FeNb₄Se₈ (P6₃/mmc, No. 194)
functional: r2SCAN
nearest neighbours (Fe–Se): 2.57 Å
nearest neighbours (Nb–Se): 2.57 Å